Calculated properties

Within r2SCAN+rVV10, ordered Hf0.75Zr0.25S2 (space group R-3m, rhombohedral) is found to have a highest lattice vibrational frequency of 341 cm-1, a mean phonon frequency of 214 cm-1, a Debye temp. (from avg. phonon frequency) of 411 K, a maximum phonon gap width Δω_max of 0 cm-1, a vibrational zero-point energy of 39.9 meV per atom and a heat capacity per unit mass at constant volume and 298 K of 0.306 J/g·K.
Within DFT (r2SCAN), LaAgOTe (space group P4/nmm, tetragonal) is found to have a highest lattice vibrational frequency of 498 cm-1, a highest LO phonon frequency at Γ of 498 cm-1, a mean phonon frequency of 160 cm-1, a Debye temp. (from avg. phonon frequency) of 306 K, a maximum phonon gap width Δω_max of 56 cm-1 and a vibrational zero-point energy of 29.7 meV per atom.
Within r2SCAN+U+rVV10, Rb3Mo2Cl9 (space group P63/mmc, hexagonal) is found to have a highest lattice vibrational frequency of 352 cm-1, a mean phonon frequency of 149 cm-1, a Debye temp. (from avg. phonon frequency) of 285 K, a maximum phonon gap width Δω_max of 33 cm-1, a vibrational zero-point energy of 27.6 meV per atom and a heat capacity per unit mass at constant volume and 298 K of 0.429 J/g·K.
Within DFT (r2SCAN), Ba3(PSe4)(PO4) (space group P-1) is found to have a highest lattice vibrational frequency of 1083 cm-1, a highest LO phonon frequency at Γ of 1083 cm-1, a mean phonon frequency of 279 cm-1, a Debye temp. (from avg. phonon frequency) of 536 K, a maximum phonon gap width Δω_max of 336 cm-1 and a vibrational zero-point energy of 51.9 meV per atom.
Within DFT (r2SCAN), ordered GaAs0.875P0.125 (space group F-43m, cubic) is found to have a highest lattice vibrational frequency of 349 cm-1, a highest LO phonon frequency at Γ of 344 cm-1, a mean phonon frequency of 190 cm-1, a Debye temp. (from avg. phonon frequency) of 364 K, a maximum phonon gap width Δω_max of 54 cm-1 and a vibrational zero-point energy of 35.3 meV per atom.
AgRuO3 (space group R-3c, rhombohedral) was studied in DFT (r2SCAN), where its highest lattice vibrational frequency equals 631 cm-1.
Within DFT (r2SCAN), HfTeO5 (space group C2/c, monoclinic) is found to have a highest lattice vibrational frequency of 977 cm-1, a highest LO phonon frequency at Γ of 972 cm-1, a mean phonon frequency of 395 cm-1, a Debye temp. (from avg. phonon frequency) of 758 K, a maximum phonon gap width Δω_max of 44 cm-1 and a vibrational zero-point energy of 73.5 meV per atom.
CsMgI3 (space group P63/mmc, hexagonal) was studied in r2SCAN+rVV10, where its highest lattice vibrational frequency equals 276 cm-1, its mean phonon frequency equals 89 cm-1, its Debye temp. (from avg. phonon frequency) equals 170 K, its maximum phonon gap width Δω_max equals 42 cm-1, its vibrational zero-point energy equals 16.5 meV per atom and its heat capacity per unit mass at constant volume and 298 K equals 0.227 J/g·K.
Ca2Zn2P3 (space group C2/m, monoclinic) was studied in DFT (r2SCAN), where its highest lattice vibrational frequency equals 423 cm-1, its mean phonon frequency equals 199 cm-1, its Debye temp. (from avg. phonon frequency) equals 381 K, its maximum phonon gap width Δω_max equals 69 cm-1, its vibrational zero-point energy equals 36.9 meV per atom and its heat capacity per unit mass at constant volume and 298 K equals 0.527 J/g·K.
Ag2GaAlO4 (space group I-4, tetragonal) was studied in DFT (r2SCAN), where its highest lattice vibrational frequency equals 834 cm-1, its highest LO phonon frequency at Γ equals 826 cm-1, its mean phonon frequency equals 334 cm-1, its Debye temp. (from avg. phonon frequency) equals 640 K, its maximum phonon gap width Δω_max equals 181 cm-1 and its vibrational zero-point energy equals 62.1 meV per atom.
CrF4 (space group C2/c, monoclinic) was studied in r2SCAN+U+rVV10, where its highest lattice vibrational frequency equals 825 cm-1, its mean phonon frequency equals 345 cm-1, its Debye temp. (from avg. phonon frequency) equals 662 K, its maximum phonon gap width Δω_max equals 58 cm-1, its vibrational zero-point energy equals 64.2 meV per atom and its heat capacity per unit mass at constant volume and 298 K equals 0.757 J/g·K.
Cs6OCl4 (space group R-3c) was studied in r2SCAN+rVV10, where its highest lattice vibrational frequency equals 263 cm-1, its highest LO phonon frequency at Γ equals 263 cm-1, its mean phonon frequency equals 92 cm-1, its Debye temp. (from avg. phonon frequency) equals 176 K, its maximum phonon gap width Δω_max equals 45 cm-1 and its vibrational zero-point energy equals 17.1 meV per atom.
Within DFT (r2SCAN), Hf6Al6N (space group Fd-3m, cubic) is found to have a highest lattice vibrational frequency of 447 cm-1, a mean phonon frequency of 224 cm-1, a Debye temp. (from avg. phonon frequency) of 430 K, a maximum phonon gap width Δω_max of 51 cm-1, a vibrational zero-point energy of 41.7 meV per atom and a heat capacity per unit mass at constant volume and 298 K of 0.232 J/g·K.
Within DFT (r2SCAN), Ca3MnN4 (space group Pnma, orthorhombic) is found to have a highest lattice vibrational frequency of 848 cm-1.
Magnéli phase V4O7 was studied in r2SCAN+U (remark: may be too low, without LO-TO splitting), where its highest lattice vibrational frequency equals 752 cm-1.
Within r2SCAN+rVV10, TlHoTe2 (space group R-3m, rhombohedral) is found to have a highest lattice vibrational frequency of 161 cm-1, a highest LO phonon frequency at Γ of 161 cm-1, a mean phonon frequency of 82 cm-1, a Debye temp. (from avg. phonon frequency) of 157 K, a maximum phonon gap width Δω_max of 0 cm-1 and a vibrational zero-point energy of 15.3 meV per atom.
Within DFT (r2SCAN), NaCaSiO3(OH) (space group P21, monoclinic) is found to have a highest lattice vibrational frequency of 2645 cm-1, a highest LO phonon frequency at Γ of 2645 cm-1, a mean phonon frequency of 553 cm-1, a Debye temp. (from avg. phonon frequency) of 1060 K, a maximum phonon gap width Δω_max of 1092 cm-1 and a vibrational zero-point energy of 102.8 meV per atom.
Within r2SCAN+rVV10, Bi6TeO12 (space group R-3, rhombohedral) is found to have a highest lattice vibrational frequency of 710 cm-1, a mean phonon frequency of 277 cm-1, a Debye temp. (from avg. phonon frequency) of 532 K, a maximum phonon gap width Δω_max of 25 cm-1, a vibrational zero-point energy of 51.6 meV per atom and a heat capacity per unit mass at constant volume and 298 K of 0.251 J/g·K.
Within DFT (r2SCAN), Bi2CuO4 (space group I4cm, tetragonal) is found to have a highest lattice vibrational frequency of 644 cm-1, a highest LO phonon frequency at Γ of 644 cm-1, a mean phonon frequency of 296 cm-1, a Debye temp. (from avg. phonon frequency) of 568 K, a maximum phonon gap width Δω_max of 0 cm-1 and a vibrational zero-point energy of 55.1 meV per atom.
LaScRuO6 (space group P312, trigonal) was studied in DFT (r2SCAN) (remark: has imaginary modes; may be too low, without LO-TO splitting), where its highest lattice vibrational frequency equals 711 cm-1.
Within r2SCAN+rVV10, Cd2ZnSe3 (space group Imm2, orthorhombic) is found to have a highest lattice vibrational frequency of 233 cm-1, a highest LO phonon frequency at Γ of 233 cm-1, a mean phonon frequency of 134 cm-1, a Debye temp. (from avg. phonon frequency) of 257 K, a maximum phonon gap width Δω_max of 8 cm-1 and a vibrational zero-point energy of 24.9 meV per atom.
Within r2SCAN+U+rVV10, FeSn2(BO3)2 (space group C2/m) is found to have a highest lattice vibrational frequency of 1387 cm-1, a highest LO phonon frequency at Γ of 1386 cm-1, a mean phonon frequency of 458 cm-1, a Debye temp. (from avg. phonon frequency) of 879 K, a maximum phonon gap width Δω_max of 226 cm-1 and a vibrational zero-point energy of 85.3 meV per atom.
BaMg2Al2N4 (space group Cm) was studied in DFT (r2SCAN), where its highest lattice vibrational frequency equals 775 cm-1, its highest LO phonon frequency at Γ equals 775 cm-1, its mean phonon frequency equals 402 cm-1, its Debye temp. (from avg. phonon frequency) equals 771 K, its maximum phonon gap width Δω_max equals 0 cm-1 and its vibrational zero-point energy equals 74.7 meV per atom.
Within r2SCAN+rVV10, NaLa6OsI12 (space group R-3) (remark: may be too low, without LO-TO splitting) is found to have a highest lattice vibrational frequency of 164 cm-1.
Sr4BiAsO (space group I4mm, tetragonal) was studied in r2SCAN+rVV10, where its highest lattice vibrational frequency equals 413 cm-1, its highest LO phonon frequency at Γ equals 356 cm-1, its mean phonon frequency equals 137 cm-1, its Debye temp. (from avg. phonon frequency) equals 263 K, its maximum phonon gap width Δω_max equals 37 cm-1 and its vibrational zero-point energy equals 25.5 meV per atom.
ilmenite NiTiO3 (space group R-3) was studied in r2SCAN+U, where its highest lattice vibrational frequency equals 767 cm-1, its highest LO phonon frequency at Γ equals 762 cm-1, its mean phonon frequency equals 379 cm-1, its Debye temp. (from avg. phonon frequency) equals 726 K, its maximum phonon gap width Δω_max equals 0 cm-1 and its vibrational zero-point energy equals 70.4 meV per atom.
BaSbF7 (space group P-1) was studied in DFT (r2SCAN), where its highest lattice vibrational frequency equals 691 cm-1, its highest LO phonon frequency at Γ equals 691 cm-1, its mean phonon frequency equals 275 cm-1, its Debye temp. (from avg. phonon frequency) equals 527 K, its maximum phonon gap width Δω_max equals 214 cm-1 and its vibrational zero-point energy equals 51.1 meV per atom.
ordered BaSe0.5S0.5 (space group R-3m, rhombohedral) was studied in r2SCAN+rVV10, where its highest lattice vibrational frequency equals 238 cm-1, its highest LO phonon frequency at Γ equals 238 cm-1, its mean phonon frequency equals 115 cm-1, its Debye temp. (from avg. phonon frequency) equals 221 K, its maximum phonon gap width Δω_max equals 0 cm-1 and its vibrational zero-point energy equals 21.4 meV per atom.
Within r2SCAN+rVV10, SbBO3 (space group Cc, monoclinic) is found to have a highest lattice vibrational frequency of 1410 cm-1, a highest LO phonon frequency at Γ of 1409 cm-1, a mean phonon frequency of 488 cm-1, a Debye temp. (from avg. phonon frequency) of 937 K, a maximum phonon gap width Δω_max of 232 cm-1 and a vibrational zero-point energy of 90.8 meV per atom.
Ba2SeO5 (space group I4mm, tetragonal) was studied in DFT (r2SCAN), where its highest lattice vibrational frequency equals 830 cm-1, its highest LO phonon frequency at Γ equals 830 cm-1, its mean phonon frequency equals 320 cm-1, its Debye temp. (from avg. phonon frequency) equals 614 K, its maximum phonon gap width Δω_max equals 171 cm-1 and its vibrational zero-point energy equals 59.5 meV per atom.
Within r2SCAN+U, CaMgNiF6 (space group P-31c, trigonal) is found to have a highest lattice vibrational frequency of 553 cm-1, a highest LO phonon frequency at Γ of 553 cm-1, a mean phonon frequency of 288 cm-1, a Debye temp. (from avg. phonon frequency) of 553 K, a maximum phonon gap width Δω_max of 0 cm-1 and a vibrational zero-point energy of 53.6 meV per atom.
Within r2SCAN+U, Na3CoO3 (space group P-1, triclinic) is found to have a highest lattice vibrational frequency of 715 cm-1, a highest LO phonon frequency at Γ of 713 cm-1, a mean phonon frequency of 285 cm-1, a Debye temp. (from avg. phonon frequency) of 547 K, a maximum phonon gap width Δω_max of 69 cm-1 and a vibrational zero-point energy of 53.0 meV per atom.